Calculations on the aqueous oxidation of the Si-H bond of Si(SiH3)(CH3)(OH)-H (a cluster model of silicon with carbon) by HO2⁻ (3 additional explicit water molecules, 1 M etchant, stepwise oxidation) with ωB97M-V/C-PCM//B3LYP-D4 (remark: this method missed its lab check) yield a ΔG(separated reactants → reactant complex) at 25 °C of -10.2 kJ/mol, a Gibbs free energy of the intermediate (adduct) relative to the separated reactants at 25 °C of 7.8 kJ/mol, a relative Gibbs energy of TS2 at 25 °C (forming H-O, breaking Si-H and O-O, transferring H, separated reactants = 0) of 50.8 kJ/mol and a Gibbs free energy of the product complex relative to the separated reactants at 25 °C of -442.6 kJ/mol.
With HSE06 on r2SCAN geometries, we obtain for an O atom (bonded to 1 In and 3 Zn at 1.99 to 2.11 Å) in amorphous In-Ga-Zn-O (In:Ga:Zn = 3:1:2) (quenched structure 4, no defects) (remark: such values missed their lab check; a learned potential made the glass) a ¹⁷O C_Q of -2.75 MHz.
With LDA, we obtain for wurtzite AlN with Zn on 8.33% of the cation sites and Hf on 8.33% of the cation sites (stress-free, one quasi-random Al40Zn4Hf4N48 cell) a static k value perpendicular to the c-axis at fixed strain of 8.88 and a clamped static relative permittivity along the c axis of 11.85.
With LAK, we obtain for Bi$_{2}$CuZr$_{6}$ (P$\bar{6}$2m) (after r2SCAN structural relaxation) an a-axis ρ₀λ figure of merit in the constant-mean-free-path approximation of 54.6 ×10⁻¹⁶ Ω m², a product of bulk resistivity and electron mean free path for current along c, with constant mean free path of 8.70 ×10⁻¹⁶ Ω m² and a ρλ (constant λ, from direction-averaged σ) of 19.8 ×10⁻¹⁶ Ω m².
With r2SCAN+rVV10//rev-vdW-DF2, we obtain for CH$_{3}$CHCHC* → CH$_{2}$CHCHC* + H* on Al/Ir-terminated IrAl(110) (remark: not checked against measurements) a ΔE$_{r}$ (each adsorbed species calculated separately) of -0.46 eV.
With scalar-relativistic Hartree-Fock, we obtain for the zinc–lanthanum neutral-atom pair in isolation (spin-polarized (unrestricted), lowest state found) (remark: unlike r2SCAN's) a number of unpaired electrons (n$_{α}$ − n$_{β}$) at r = 1.5 Å of 3, a number of unpaired electrons (n$_{α}$ − n$_{β}$) at r = 1.6 Å of 3 and a number of unpaired electrons (n$_{α}$ − n$_{β}$) at r = 1.8 Å of 3.
Calculations on W on the Ga site in IGZO (P2/m) (ordered cation arrangement, net magnetization 0 μB (q = +3), 1 μB (q = +2)) with HISS (remark: such values missed their lab check) yield a vertical emission energy for radiative electron capture at charge state +3 of 0.26 eV, an E$_{abs}$ for electron photoemission to the conduction band from q = +2 (vertical) of 2.64 eV, a vertical luminescence energy for valence-band hole capture, initial defect charge +2 of 1.41 eV and a vertical photoionization energy for hole emission from charge state +3 of 3.78 eV.
With rev-vdW-DF2, we obtain for CH$_{3}$CCH adsorbate on NiSi$_{2}$(111), Si-terminated a minimum bond length from adsorbed-species carbon to surface silicon of 1.88 angstrom, a minimum bond length from adsorbed-species carbon to surface nickel of 2.17 angstrom, a length of the C–H bond in the adsorbed state of 1.10 angstrom and a longest C–C bond in the adsorbed species of 1.51 angstrom.